- cubic GaAs, fluorine in an interstitial position: r2SCAN meta-GGA distance from the F atom to its nearest neighbour, Ga (charge +1) 1.94 Å